compound; space group; system; method; remark; result; expt.
orthorhombic Ag1 Ru1 Si2 Yb1; F222; -; DFT-LDA; doubtful: it includes the strain energy of another functional's geometry; energy of mixing from YbRu2Si2 and YbAg2Si2 in the I4/mmm structure 91.10 meV/atom; -
zinc-blende SiGe; F-43m; [001]–[110] shear strain: +1.2%; r2SCANh; -; computed band gap 1.1 eV; Si0.5Ge0.5 (alloy, amorphous): optical gap 1.45 eV (film, hydrogenated a-Si,Ge:H, about 50 at.% Ge, glow discharge, Tauc plot)
tetragonal BaO2; -; uniaxial strain ε = +1.5% along [001]; DFT (PBEsol); -; static dielectric constant 17; unstrained BaO2 (C11, I4/mmm): static permittivity 10.7 (at 2 MHz)
orthorhombic Al1 B4 N5; Imm2; at p = 6 GPa; GFN1-xTB (tight binding); -; volume 7 Å³/atom; -
orthorhombic Mn1 Mo3; Cmmm; -; HSE03; -; computed band gap 0.0 eV; -
trigonal Ag2 As4 Ba3 Cd2; P-3m1; -; r2SCAN meta-GGA; -; bulk modulus 50 GPa; -
orthorhombic P4 Sb1 Y5; Immm; -; DFT (PBEsol); -; lowest optical phonon at the zone centre (negative if imaginary) 72.10 cm⁻¹; -
tetragonal Mg1 Nb1 Sb1; P4/nmm; -; DFT (PBEsol); -; volume 21 Å³/atom; -
tetragonal Ir1 Ni1 Sn4; P4/mmm; cell parameters taken from CoNiSn4; r2SCAN meta-GGA; -; "mean distance to the nearest neighbour 2.654 Å; mean distance from the Ir site to its 8 nearest neighbours 2.698 Å"; -
tetragonal Al1 B2 N2 P1; I-4m2; uniaxial strain ε = -3% along [110]; sX-LDA; -; computed smallest direct gap 1.812 eV; -
orthorhombic Al2 Ga1 Ir6 Zn3; Immm; -; SevenNet-l3i5 (machine-learned potential); -; volume 14 Å³/atom; -
BaAg4La; F-43m; -; DFT (PBEsol); -; lowest optical phonon at the zone centre (negative if imaginary) 64.29 cm⁻¹; -
tetragonal Ba2 O4 Ta1; I4/mmm; at p = 4 GPa; BLYP; -; density of states within about 0.2 eV of the Fermi level 0.373 states/eV per atom; -
tetragonal Fe1 Ta3; P4/mmm; -; PBEsol+SOC; -; "density of states within about 0.2 eV of the Fermi level 0.694 states/eV per atom; largest spin moment on one atom 0.903 μB; largest orbital moment on one atom, in size 0.049 μB"; -
orthorhombic Al1 As2 Ga3 Sb2; Cmm2; -; HISS; -; computed smallest direct gap 1.097 eV; -
monoclinic Cl6 Cs2 Fr1 I3; C2/m; -; r2SCAN meta-GGA; doubtful; hole mass (harmonic mean over directions) 1.524 m_e; -
rhombohedral S1 Se1 Sr2; R-3m; -; AM05; -; energy relative to the P4/mmm structure -8.31 meV/atom; -
InAl3Ga3P4Sb3; Cm; -3% biaxial strain in the (001) plane; r2SCAN meta-GGA; -; "energy relative to the unstrained cell 18.49 meV/atom; mean in-plane stress, positive in tension -4.159 GPa"; -
orthorhombic Al5 Si3; Cmmm; cell parameters taken from Ga3Al5; r2SCAN meta-GGA; -; density of states within about 0.2 eV of the Fermi level 0.399 states/eV per atom; -
monoclinic Ga2 In3 N8 Sc3; P2/m; -; r2SCAN+D3(BJ)+SOC; -; electron effective mass 0.23 m_e; -
tetragonal SrCuO2; -; -; PET-OMAD-S (machine-learned potential); -; bulk modulus 119 GPa; -
rhombohedral In1 S1 Se1 Ti1; R3m; -; DFT (PBEsol); -; bulk modulus 48 GPa; -
hexagonal Nb1 Ru2; P6_3/mmc; cell parameters taken from MoRu2; DFT (PBEsol); -; "resistivity from phonons at 300 K (in the basal plane) 21.54 μΩ cm; resistivity from phonons at 300 K (along c) 33.48 μΩ cm; electron-phonon coupling constant λ 0.953; electrons' mean free path at 300 K 3.155 nm"; -
MgRhNiIn; F-43m; -; MACE-MPA-0 (machine-learned potential); -; formation energy -0.4 eV/atom; -
cubic Mn1 Pb1 Rh1 Ti1; F-43m; -; MACE-MPA-0 (machine-learned potential); -; "longitudinal speed of sound in a polycrystal 4.032 km/s; transverse speed of sound in a polycrystal 1.859 km/s; elastic Debye temperature 244.6 K"; -
tetragonal Co2 Ga1 Y3; P4/mmm; -0.75% equibiaxial strain in (001); DFT (PBEsol); -; lowest optical phonon at the zone centre (negative if imaginary) 67.52 cm⁻¹; -
orthorhombic Ag1 Pd1 Ti4; Cmmm; -; HSE06 hybrid DFT; without LO-TO splitting; highest zone-center phonon 323 cm-1; -
tetragonal Hg1 O2 Zn1; I-42d; -; DFT (PBEsol); -; volume 14 Å³/atom; -
orthorhombic Hg4 S1 Se2 Te1; Pmm2; cell parameters taken from Cd4SSe2Te; HISS; -; computed smallest direct gap 0.170 eV; -
Sr2ZnAsBi; P21/m; on the lattice of Sr2ZnPBi; M06-SX; -; computed smallest direct gap 0.739 eV; -
monoclinic P4 Sc1 Y2 Zr1; P2/m; -; DFT (PBEsol); -; "lowest optical phonon at the zone centre (negative if imaginary) 123.1 cm⁻¹; electron-phonon coupling constant λ 0.217; electrons' mean free path at 300 K 13.79 nm"; -
monoclinic Ga1 In1 N4 Sc2; P2/m; -; DD-r2SCANH; -; computed band gap 2.8 eV; -